Calculated properties

HSE06+D3 run on BaZn2Sb2 [Pnma, #62] finished: computed bandgap = 0.32 eV
HSE06 run on InGeAsS [R3m, #160] finished: computed bandgap = 1.30 eV
r²SCAN run on Hg3CdO4 [I-42m] (remark: without spin-orbit coupling) finished: computed bandgap = 0.00 eV
HSE06+D3 run on Bi2S3 [R-3m, #166] finished: computed bandgap = 1.11 eV; vs expt.: Bi2S3 (orthorhombic, Pnma): band gap = 1.3 eV
optB86b-vdW run on GeS2 [P42/nmc] finished: computed bandgap = 1.28 eV; vs expt.: GeS2 (phase not stated): band gap = 3.4 eV
HSE06+D3 run on ZnGa2SnP4 [I-42m, #121] finished: computed bandgap = 2.04 eV
r2SCAN+U+rVV10 run on TmCuO3 [Pnma, #62] (remark: 4f levels left out) finished: computed bandgap = 1.17 eV
r2SCAN+rVV10 run on LaYIn2Bi2Sb2 [Pm, #6] finished: computed bandgap = 0.00 eV